DFT results

## Ag7TeSe3 [Cm]
r²SCAN results
minimum Ag–Se interatomic distance: 2.69 Å
minimum Ag–Te interatomic distance: 2.81 Å

## AsCoO6Sr [P312]
r2SCAN+U results
minimum As–O interatomic distance: 1.82 Å
minimum Co–O interatomic distance: 1.84 Å
minimum Sr–O interatomic distance: 2.52 Å

## Y2MgRh2 [C2/c]
r²SCAN results
minimum Mg–Rh interatomic distance: 2.64 Å
minimum Y–Rh interatomic distance: 2.90 Å

## Na5OsO4N [Cmcm]
r²SCAN results
minimum Os–N interatomic distance: 1.68 Å
minimum Os–O interatomic distance: 1.98 Å
minimum Na–O interatomic distance: 2.23 Å

## Br2ClCu2K [Cmcm]
r2SCAN+rVV10 results
minimum Cu–Br interatomic distance: 2.40 Å
minimum Cu–Cl interatomic distance: 2.45 Å
minimum K–Br interatomic distance: 3.36 Å

## ScHfPt4In2 [P-6m2]
r²SCAN results
minimum Pt–In interatomic distance: 2.67 Å
shortest Pt–Pt distance: 2.69 Å
minimum Hf–Pt interatomic distance: 2.91 Å
minimum Sc–Pt interatomic distance: 2.93 Å

## C2H10ClFeN6O3S2 [P-1]
r2SCAN+rVV10 results
minimum O–H interatomic distance: 0.97 Å
minimum N–H interatomic distance: 1.01 Å
minimum O–N interatomic distance: 1.16 Å
minimum C–N interatomic distance: 1.32 Å
minimum Fe–N interatomic distance: 1.66 Å
minimum C–S interatomic distance: 1.74 Å

## CaCl8Co2Cs [P-1]
r2SCAN+U+rVV10 results
minimum Co–Cl interatomic distance: 2.20 Å
minimum Ca–Cl interatomic distance: 2.72 Å
minimum Cs–Cl interatomic distance: 3.61 Å

## AmFeO3 [Pnma]
r2SCAN+U results
minimum Fe–O interatomic distance: 2.00 Å
minimum Am–O interatomic distance: 2.34 Å

## Cu2MoO7Se [P21/c]
r2SCAN+U+rVV10 results
minimum Se–O interatomic distance: 1.70 Å
minimum Mo–O interatomic distance: 1.73 Å
minimum Cu–O interatomic distance: 1.92 Å

## Ba2O6PaTl3 [C2/m]
r²SCAN results
minimum Pa–O interatomic distance: 2.15 Å
minimum Tl–O interatomic distance: 2.60 Å
minimum Ba–O interatomic distance: 2.65 Å

## Pd2RhSi [Fmmm]
r²SCAN results
minimum Rh–Si interatomic distance: 2.35 Å
minimum Pd–Si interatomic distance: 2.42 Å

## sodium beta-alumina (NaAl11O17) [R3m]
r²SCAN results
minimum Al–O interatomic distance: 1.68 Å
minimum Na–O interatomic distance: 2.60 Å

## CoSc4Zn [C2/c]
r²SCAN results
minimum Sc–Co interatomic distance: 2.47 Å
minimum Sc–Zn interatomic distance: 2.82 Å

## CdPt2Rb2 [R-3m]
r2SCAN+rVV10 results
minimum Pt–Cd interatomic distance: 2.70 Å
minimum Rb–Pt interatomic distance: 3.08 Å

## Cl6Cs2PbPd [Fm-3m]
r2SCAN+rVV10 results
minimum Pd–Cl interatomic distance: 2.50 Å
minimum Pb–Cl interatomic distance: 2.79 Å
minimum Cs–Cl interatomic distance: 3.75 Å

## BIn2PPt6 [I4mm]
r²SCAN results
minimum Pt–B interatomic distance: 2.03 Å
minimum Pt–P interatomic distance: 2.24 Å
minimum Pt–In interatomic distance: 2.75 Å

## Ca3Ni3Cu [Cmcm]
r²SCAN results
shortest Ni–Ni distance: 2.37 Å
minimum Ni–Cu interatomic distance: 2.44 Å
minimum Ca–Ni interatomic distance: 2.82 Å

## As4NiPd3Ti2Zr [Pm]
r²SCAN results
minimum Ni–As interatomic distance: 2.33 Å
minimum Pd–As interatomic distance: 2.42 Å
minimum Ti–As interatomic distance: 2.58 Å
minimum Zr–As interatomic distance: 2.73 Å

## Co2LaSbSn [P4/nmm]
r²SCAN results
minimum Co–Sb interatomic distance: 2.49 Å
minimum Co–Sn interatomic distance: 2.57 Å
minimum La–Co interatomic distance: 3.30 Å

## CdGa4Bi4S [R3m]
r2SCAN+rVV10 results
minimum Ga–S interatomic distance: 2.32 Å
minimum Cd–S interatomic distance: 2.67 Å
minimum Ga–Bi interatomic distance: 2.71 Å

## Sc6GaAs2S3 [C2/m]
r²SCAN results
minimum Sc–S interatomic distance: 2.65 Å
minimum Sc–As interatomic distance: 2.67 Å
minimum Sc–Ga interatomic distance: 2.67 Å

## MnTe4Ti [P2/m]
r2SCAN+rVV10 results
minimum Mn–Te interatomic distance: 2.72 Å
minimum Ti–Te interatomic distance: 2.73 Å

## Rh5VZr2 [Pbam]
r²SCAN results
minimum V–Rh interatomic distance: 2.54 Å
minimum Zr–Rh interatomic distance: 2.69 Å

## K2NiF4-type AgCs2F4 [I4/mmm]
r²SCAN results
minimum Ag–F interatomic distance: 2.14 Å
minimum Cs–F interatomic distance: 3.00 Å

## CdCsSb [P4/nmm]
r2SCAN+rVV10 results
minimum Cd–Sb interatomic distance: 2.97 Å
minimum Cs–Sb interatomic distance: 3.77 Å

## CaPdZn4 [F-43m]
r²SCAN results
shortest Zn–Zn distance: 2.53 Å
minimum Pd–Zn interatomic distance: 3.00 Å
minimum Ca–Zn interatomic distance: 3.01 Å

## CMn3Nb3 [I41md]
r²SCAN results
minimum Nb–C interatomic distance: 2.19 Å
shortest Mn–Mn distance: 2.42 Å

## AuBa4Si22 [Ama2]
r²SCAN results
shortest Si–Si distance: 2.32 Å
minimum Au–Si interatomic distance: 2.45 Å
minimum Ba–Si interatomic distance: 3.30 Å

## cesium pentaborate (CsB5O8) [P21/c]
r²SCAN results
minimum B–O interatomic distance: 1.35 Å
minimum Cs–O interatomic distance: 3.05 Å

## Ni5Sn2Y [Immm]
r²SCAN results
shortest Ni–Ni distance: 2.39 Å
minimum Ni–Sn interatomic distance: 2.52 Å
minimum Y–Ni interatomic distance: 2.99 Å

## Mg2PdAg [Fm-3m]
r²SCAN results
minimum Mg–Ag interatomic distance: 2.79 Å
minimum Mg–Pd interatomic distance: 2.79 Å